First-principles data

crystal & system & functional & remark & result \\
\hline
amorphous Ga2O3 & Ga atom (bonded to 5 O; 2.70 Å from the defect) at interstitial H (charge -1; as a hydroxyl; nearest metals Ga at 2.4 Å, Ga at 2.5 Å, Ga at 2.7 Å, Ga at 2.9 Å and Ga at 3.2 Å) & r2SCAN meta-GGA & such values missed their lab check; a learned potential made the glass; metals trap two of the electrons; includes a lasting rearrangement of the glass & ⁷¹Ga quadrupolar coupling constant C_Q 19.1 MHz; η_Q 0.24 \\
amorphous mixed oxide of indium, gallium and zinc in the atomic proportions 1:4:1 & Ga atom (bonded to 5 O at 1.87 to 2.01 Å), pristine, quenched model 7 & HSE06 on r²SCAN geometries & such values missed their lab check; a learned potential made the glass & ⁷¹Ga quadrupolar coupling constant C_Q 15.5 MHz \\
amorphous gallium zinc oxide with an atomic Ga:Zn ratio of 5:1 & Ga atom (neighbours O at 1.82, 1.86 and 1.88 Å; H at 1.55 Å; nearest metal Ga at 3.14 Å; 1.55 Å from the defect) at an O vacancy holding one H (charge +1; as H on metal; the missing O was bonded to 3 Ga; nearest metals Ga at 1.8 Å, Ga at 2.3 Å, Ga at 3.1 Å, Zn at 3.1 Å and Ga at 3.5 Å) & HSE06 on r²SCAN geometries & such values missed their lab check; a learned potential made the glass & ⁷¹Ga quadrupolar coupling constant C_Q -25.0 MHz; η_Q 0.19 \\
amorphous indium gallium oxide with an atomic In:Ga ratio of 1:5 & Ga atom (bonded to 4 O; 3.19 Å from the defect) at an O vacancy with one H 2.8 Å away (charge -1; as H on metal; the missing O was bonded to 3 Ga; the metals nearest to the vacant site are Ga at 1.5 Å, Ga at 1.7 Å, Ga at 2.2 Å, Ga at 3.2 Å and Ga at 3.3 Å) & HSE06 on r²SCAN geometries & such values missed their lab check; a learned potential made the glass; metals trap two of the electrons, and in HSE06 such forms are almost never as stable as charge +1 & ⁷¹Ga quadrupolar coupling constant C_Q -16.6 MHz \\
amorphous indium gallium oxide with an atomic In:Ga ratio of 1:1 & Ga atom (bonded to 5 O; 2.72 Å from the defect) at interstitial H (charge -1; as a hydroxyl; nearest metals Ga at 2.3 Å, Ga at 2.6 Å, In at 2.6 Å, Ga at 2.7 Å and In at 2.7 Å) & LAK on r²SCAN geometries & such values missed their lab check; a learned potential made the glass; metals trap two of the electrons, and in HSE06 such forms are almost never as stable as charge +1; includes a lasting rearrangement of the glass & ⁷¹Ga quadrupolar coupling constant C_Q 9.5 MHz \\
amorphous indium gallium oxide with an atomic In:Ga ratio of 2:1 & Ga atom (bonded to 4 O; 3.04 Å from the defect) at interstitial H (charge -1; as H on metal; nearest metals In at 1.8 Å, Ga at 2.5 Å, Ga at 2.8 Å, Ga at 2.9 Å and Ga at 3.0 Å) & LAK on r²SCAN geometries & such values missed their lab check; a learned potential made the glass; usually not the lowest form at this charge; includes a lasting rearrangement of the glass & ⁷¹Ga quadrupolar coupling constant C_Q 22.5 MHz \\
amorphous gallium zinc oxide with an atomic Ga:Zn ratio of 1:1 & Ga atom (bonded to 4 O at 1.82 to 1.87 Å), pristine, quenched model 7 & HSE06 on r²SCAN geometries & such values missed their lab check; a learned potential made the glass & ⁷¹Ga quadrupolar coupling constant C_Q 9.2 MHz \\